Computed values

formula, method, remark, result
Ru monomer at a close-packed step on Pt(100), r2SCAN+rVV10, this method missed its lab check on barriers, "Ea for hopping on the upper terrace 1.291 eV; diffusion barrier for hopping along the lower step edge 0.832 eV; step-descent barrier by hopping, from the upper step edge 1.322 eV; Ehrlich–Schwoebel barrier for hopping (step-descent saddle energy minus terrace saddle energy) 0.175 eV; energy barrier for an adatom at the upper step edge to descend by exchange with a step-edge atom 0.695 eV; ES barrier for descent by exchange, E_saddle(step) − E_saddle(terrace) -0.453 eV"
"single Cu atom adsorbed at an A-type, square-microfaceted step of Ti(0001)", PBEsol, the same calculation in r2SCAN+rVV10 missed its lab check on barriers, "Ea for hopping on the upper terrace 0.055 eV; step-descent barrier by hopping, from the upper step edge 0.784 eV; Ehrlich–Schwoebel barrier for hopping (step-descent saddle energy minus terrace saddle energy) 0.835 eV; energy barrier for an adatom at the upper step edge to descend by exchange with a step-edge atom 0.294 eV; ES barrier for descent by exchange, E_saddle(step) − E_saddle(terrace) 0.346 eV"
a single Nb adatom at a B step (with a triangular microfacet) of Rh(111), PBEsol, "the same calculation in r2SCAN+rVV10 missed its lab check on barriers; the adatom is metastable, as it's lower once it enters or rearranges the surface", "Ea for hopping on the upper terrace 0.388 eV; diffusion barrier for hopping along the lower step edge 0.434 eV; step-descent barrier by hopping, from the upper step edge 0.625 eV; Ehrlich–Schwoebel barrier for hopping (step-descent saddle energy minus terrace saddle energy) 0.882 eV; energy barrier for an adatom at the upper step edge to descend by exchange with a step-edge atom 0.028 eV; ES barrier for descent by exchange, E_saddle(step) − E_saddle(terrace) 0.285 eV"
"single Fe atom adsorbed at an A-type, square-microfaceted step of Ag(111)", PBEsol, the same calculation in r2SCAN+rVV10 missed its lab check on barriers, "Ea for hopping on the upper terrace 0.085 eV; diffusion barrier for hopping along the lower step edge 0.418 eV; step-descent barrier by hopping, from the upper step edge 0.629 eV; Ehrlich–Schwoebel barrier for hopping (step-descent saddle energy minus terrace saddle energy) 0.569 eV; energy barrier for an adatom at the upper step edge to descend by exchange with a step-edge atom 0.210 eV; ES barrier for descent by exchange, E_saddle(step) − E_saddle(terrace) 0.151 eV"